With DFT-HSE06, we obtain for the F-for-O substitution in amorphous Ga-Zn oxide with 5 Ga to every 1 Zn (remark: a learned potential made the glass; not checked against measurements) a standard deviation over sites of the Fermi level, counted upwards from the conduction band minimum, at which the ion takes two electrons and parts into a neutral O vacancy and a distant ion (charge +1) of 0.30 eV.
With rev-vdW-DF2, we obtain for the reaction Ti(CH3CH(CH3)O)4* → Ti(CH3CH(CH3)O)3(CH3C(CH3)O)* + H* on Si/Ti-terminated Ti5Si3(0001) (remark: this method puts whole depositions too far uphill; the program warned about an electronic state) an energy of reaction with all species adsorbed separately of -0.53 eV.
Calculations on Si (Fd-3m) with Mn on 3.12% of the Si sites (1.5×10²¹ cm⁻³) (periodic array of neutral dopants, at the undoped r2SCAN lattice, no spin-orbit coupling) with HSE06 on r²SCAN geometries (remark: not checked against measurements; its carriers are neither clearly free nor bound; the valence band edge is ill-defined) yield a doping-induced valence-band-edge shift ΔEv for the lowest split component (majority spin) of -0.523 eV, a spectral wt. (lowest VB-edge sublevel, maj. spin) of 47 %, a shift due to doping of the second-lowest majority-spin level arising from the splitting of the valence band maximum (VBM) of 1.072 eV and a majority-spin spectral weight of the second-lowest VBM sublevel of 46 %.
With DFT-r2SCAN, we obtain for N on O's site in amorphous Ga-Zn oxide (Ga:Zn = 1:1) (remark: a learned potential made the glass; not checked against measurements, and a related check on crystals missed; a single hole may be bound too weakly) a SD of the effective U over sites of 0.33 eV.
Calculations on a Ga dangling bond (backed by three As) near the interface of Al2O3 on In0.5Ga0.5As(110) (1.2 Å into the In0.5Ga0.5As from interface 1, the upper (110) face of In0.5Ga0.5As against Al2O3, total charge 0, reaction: Ga• + NH3 → Ga-NH2 + H) with RPBE + transition-state theory with a kT/h prefactor (remark: one path at one site in one model; the released atom ends up bonded, not free; not checked against measurements) yield an order of magnitude, log10(k/s⁻¹), of the forward rate with zero-point vibrational energy correction at 125 °C of 2.5 and an order of magnitude, log10(k/s⁻¹), of the forward rate with zero-point vibrational energy correction at 400 °C of 7.0.
Calculations on an O atom (bonded to 1 In and 2 Ga; 3.81 Å from the defect) at interstitial H (charge -1; as a hydroxyl; nearest metals Ga at 2.3 Å, Ga at 2.5 Å, In at 2.5 Å, In at 3.2 Å and In at 3.2 Å) in amorphous In-Ga oxide (In:Ga = 1:1) with DFT-r2SCAN (remark: such values missed their lab check; a learned potential made the glass; metals trap two of the electrons, and in HSE06 such forms are almost never as stable as charge +1; includes a lasting rearrangement of the glass) yield a ¹⁷O QCC (C_Q) of 5.79 MHz and a quadrupolar asymmetry parameter ηQ of 0.25.
Calculations on In in an interstitial position in hafnon (HfO4Si) (at the energy minimum of the migration path) with DFT-PBEsol (remark: a rival form or path lies close; not checked against measurements) yield a lowest principal value of the defect elastic dipole, q = +1, Fermi energy at the valence-band maximum (expansion positive) of 13.4 eV, a middle principal elastic dipole moment at charge +1, Fermi level at VBM (sign convention: positive expands the crystal) of 21.6 eV and a largest principal value of the elastic dipole tensor in charge state +1 with the Fermi level at the VBM (positive for lattice expansion) of 35.7 eV.
Calculations on a dangling bond on an As atom bonded to two Ga and one Al, close to the interface of As-terminated GaAs(001) with Al2O3 (1.0 Å into the GaAs from interface 2, the lower As-terminated (001) face of GaAs against Al2O3, total charge 0, reaction: As-H → bare As + H on a nearby anion) with HISS + transition-state theory with a kT/h prefactor (remark: one path at one site in one model; not checked against measurements) yield an order of magnitude, log10(k/s⁻¹), of the forward rate with zero-point vibrational energy correction at 125 °C of -12.3, an order of magnitude, log10(k/s⁻¹), of the forward rate with zero-point vibrational energy correction at 400 °C of -1.8, a log10(k_rev/s⁻¹) with zero-point energy correction at 125 °C of 6.5 and a log10(k_rev/s⁻¹) with zero-point energy correction at 400 °C of 9.3.
Calculations on interstitial hydrogen in amorphous indium aluminum zinc oxide (In:Al:Zn = 3:1:2) (realization no. 3 of the 154-atom cell) with DD-PBE0 + transition-state theory with r²SCAN prefactors (remark: a learned potential made the glass; the activation energy is too high, to judge by measurements on In-Ga-Zn oxides) yield a common logarithm of the defect's diffusion coefficient in cm² s⁻¹, charge state +1, 100 °C of -20.4, a common logarithm of the defect's diffusion coefficient in cm² s⁻¹, charge state +1, 200 °C of -16.3, a common logarithm of the defect's diffusion coefficient in cm² s⁻¹, charge state +1, 300 °C of -13.6 and a common logarithm of the defect's diffusion coefficient in cm² s⁻¹, charge state +1, 400 °C of -11.6.
Calculations on the etch step (*Ge)2(*GeH)Ge(SH) + H2O(g) + H2O(g) → (*Ge)2(*GeH)Ge(OH) + H2O(g) + H2S(g) (H2O replacing SH, with a second H2O as the proton's relay) on Ge(100)-(2×1) slab, one SH plus one H per dimer, every SH on the same row side (at the site Ge, initially S at 2.26 Å and Ge at 2.45, 2.46, 2.50 Å, surface cell of 1.28 nm²) with ωB97M-V//r²SCAN+rVV10 (remark: not checked against measurements) yield a total binding energy of the two co-adsorbed molecules before reaction (negative if bound) of -1.01 eV, an E_rxn, isolated reactants to isolated products of 0.48 eV, a ΔE (separated reactants → separated products, best site) of 0.40 eV, a ΔE_rxn (separated reactants → adsorbed products, before desorption) of 0.29 eV and a total desorption energy of both volatile products of 0.19 eV.
Calculations on the third transition state in the aqueous oxidation of the Si-P bond of Si(OH)3-PH2 (a cluster model of phosphorus-doped silicon) by HO2⁻ (3 further explicit waters, etchant at 1 mol/L, multistep oxidation; at this point: P-O forms and O-O breaks) with B3LYP-D4/C-PCM yield a Si–P distance to the leaving group of 5.057 angstrom and an imaginary frequency magnitude of 500 cm^-1.
With rev-vdW-DF2, we obtain for the band of the bend of CH bonded to two C and Hf (mixed with the C-C stretch of CH bonded to two C and Hf; the 3rd highest in wavenumber of 6 such; 2 modes per cell) at the reacting site before the step O-H* + (O)2Hf(C5H5)(NMe2)* → (O)3Hf(C5H5)* + HNMe2 (earlier: HfCp(NMe2)3 binds at O-H and loses NMe2 as HNMe2, then the grafted group loses NMe2 as HNMe2 to another O-H) on amorphous SiO2 with 4.1 OH/nm² (computational cell 1.5 nm² in area) (remark: not checked against measurements; one small patch, and a learned potential made the glass) an integrated IR absorption intensity per cell, polarised along the surface normal of 0.0 km/mol.
Calculations on cubic AsB (F-43m) ((111)[11-2] shear superimposed on a constant hydrostatic tensile stress of 2 GPa, other stress components relaxed, stress and strain relative to the hydrostatic state) with DFT-r2SCAN yield a normal strain εn across the shear plane at γ = 21% of 1.0 %, a normal strain εn across the shear plane at γ = 24.5% of 1.1 %, a normal strain εn across the shear plane at γ = 28% of 1.2 %, a normal strain εn across the shear plane at γ = 31.5% of 1.2 %, a normal strain εn across the shear plane at γ = 35% of 1.2 % and a normal strain εn across the shear plane at γ = 38.5% of 1.3 %.
Calculations on C on a lattice site paired with Te on a lattice site in diamond cubic Si (Fd-3m) (charge +1, spin 1/2, about C3v symmetry, nucleus: Si with 4 Si at 2.35 to 2.36 Å, 8.29 Å from the atom with the most spin, mean of 3 alike) with r²SCAN on HSE06 geometries (remark: sensitive to the k-mesh) yield a Voronoi atomic spin population ρ of 0.005 electrons.
Calculations on an In atom (bonded to 5 O; 2.82 Å from the defect) at two interstitial H from a split H2 (charge 0; as one H on metal and a hydroxyl; the metals nearest to either H are Zn at 1.6 Å, Zn at 2.5 Å, In at 2.6 Å, In at 2.6 Å and In at 2.8 Å) in amorphous indium gallium zinc oxide with an atomic ratio of In:Ga:Zn = 1:1:2 with DFT-r2SCAN (remark: such values missed their lab check, which had only other elements; a learned potential made the glass) yield a ¹¹⁵In quadrupolar coupling constant C_Q of -141 MHz and a quadrupolar asymmetry parameter ηQ of 0.65.
Calculations on one Zr atom filling a monovacancy 2.2 Å beneath the Ti(0001) surface with rev-vdW-DF2 (remark: this method missed its lab check on pure metals; magnetic, but relaxed without spin) yield an E_f(Zr_Ti) with respect to solid Zr and Ti of 0.27 eV and an energy change on moving the impurity to this site from an equivalent site 4.5 Å below the surface of 0.09 eV.